Calculated properties

* RbPSe3 (#152): HSE theoretical Eg^dir 1.92 eV, theoretical band gap with SOC 1.90 eV
* intermetallic MnPt4Zn3 (#139): r²SCAN single-crystal elastic constant C11 268 GPa, single-crystal elastic constant C12 148 GPa, single-crystal elastic constant C13 162 GPa, single-crystal elastic constant C33 232 GPa, single-crystal elastic constant C44 88.8 GPa, single-crystal elastic constant C66 107 GPa
* intermetallic Sr2CaGa (#123): r²SCAN modulus of rigidity 14.3 GPa, elastic modulus 34.8 GPa, Poisson's ratio 0.22, ρ 3.05 g cm⁻³, bulk modulus B 20.3 GPa, A^U 0.50
* Mg2B2O5 (#14): r²SCAN K/μ 1.93, longitudinal sound velocity 8.68 km s⁻¹, sound velocity vT (shear mode) 4.81 km s⁻¹, average acoustic velocity 5.35 km s⁻¹, Debye temperature (ΘD) 752 K, minimum lattice contribution to the thermal conductivity 2.3 W m⁻¹ K⁻¹
* hafnium indium carbide (Hf2In2C) (#166): r²SCAN Hf 5d PDOS per atom integrated over occupied states 2.9, centre of gravity of the occupied Hf 5d states with respect to the Fermi energy -2.85 eV, In 5s PDOS per atom integrated over occupied states 1.1, centre of gravity of the occupied In 5s states with respect to the Fermi energy -5.29 eV, In 5p PDOS per atom integrated over occupied states 2.0, centre of gravity of the occupied In 5p states with respect to the Fermi energy -2.73 eV
* intermetallic Mn5Ir (#12): r²SCAN single-crystal elastic constant C44 104 GPa, single-crystal elastic constant C55 58.9 GPa, single-crystal elastic constant C66 109 GPa, single-crystal elastic constant C15 20.1 GPa, single-crystal elastic constant C25 1.1 GPa, single-crystal elastic constant C35 -35.5 GPa
* Sr4Sn2Se9 (Pbam): r2SCAN+rVV10 Sn 5s PDOS per atom integrated over occupied states 1.3, centroid of the occupied Sn 5s PDOS (E_VBM = 0) -7.78 eV, Sn 5p PDOS per atom integrated over occupied states 2.0, Se 4p PDOS per atom integrated over occupied states 4.9, centroid of the occupied Se 4p PDOS (E_VBM = 0) -2.02 eV
* strontium calcium palladium antimonide (Sr2CaPd4Sb3) (#115): r²SCAN single-crystal elastic constant C11 111 GPa, single-crystal elastic constant C12 39.8 GPa, single-crystal elastic constant C13 62.5 GPa, single-crystal elastic constant C33 98.1 GPa, single-crystal elastic constant C44 13.1 GPa, single-crystal elastic constant C66 28.0 GPa
* CoPdTeO6 (#163): r2SCAN+U energy above the convex hull 0.0 meV/atom, ρ 6.45 g cm⁻³, formation energy E_f calculated with spin–orbit coupling (SOC) -1.019 eV atom⁻¹
* KY(SeO4)2 (#12): r²SCAN hole effective mass along the b axis 3.0 m0, hole effective mass along a direction 19° from [10−1] 4.8 m0
* Cd2TeO5 (#15): r²SCAN hole effective mass along the b axis 1.5 m0, hole effective mass along a direction 10° from [101] 2.9 m0, hole effective mass along a direction 13° from [10−1] 7.7 m0
* Cs3SmSb2O6 (P-3m1): r2SCAN shifted to the HSE06 gap (remark: 4f levels left out) photon energy at which the direct absorption coefficient reaches 1 μm⁻¹ 3.93 eV, theoretical blueshift of the absorption onset from the bandgap 0.02 eV, photon energy at which the direct absorption coefficient reaches 10 μm⁻¹ 4.30 eV, 589 nm absorption coefficient due to k-conserving transitions 0.00 per μm, η_max of an ideal 0.5 μm thick solar cell (direct transitions only) 0.1 %
* copper palladium platinum oxide (CuPd2PtO6) (#65): r2SCAN+U interband ε2 at 0.5 eV 3.3, interband ε2 at 0.75 eV 6.2, interband ε2 at 1 eV 9.0, interband ε2 at 1.25 eV 16, interband ε2 at 1.5 eV 15, interband ε2 at 2 eV 12
* titanium iron nickel antimonide (Ti2FeNiSb2) (#160): r²SCAN in-plane (ab) electron effective mass 2.3 m0, me*[001] 2.3 m0
* intermetallic Y4ScZn5 (#123): r²SCAN CIE L* 75, CIELAB a* 0.00, colour coordinate b* 0.00, CIELAB chroma 0.00
* C6H4N6O8Pb3 (#15): r2SCAN+rVV10 shifted to the HSE06 gap refractive index at 589 nm for light polarized along b 1.84, refractive index at 589 nm normal to the ab plane 2.09, refractive index n along [100] at λ = 589 nm 2.12